crystal & symmetry & system & method & remark & ¹⁷⁷Hf isotropic hyperfine parameter a$_{iso}$ [MHz] & ¹⁷⁷Hf anisotropic hyperfine parameter b (A∥ = a + 2b) [MHz] \\
\hline
monoclinic HfO$_{2}$ & P2$_{1}$/c & defect pair of C incorporated on the O sublattice and Ta incorporated on the Hf sublattice, charge -2, spin 1/2, on the O site with 4 Hf at a mean 2.20 Å, about C1 symmetry, nucleus: Hf with 6 O at 2.08 to 2.30 Å and 1 C at 2.15 Å, 3.9 Å from the atom with the most spin & DD-PBE0 on HSE06 geometries & hardly checked against measurements for such a metal; the isotropic part lacks core polarization & 11.8 & 0.97 \\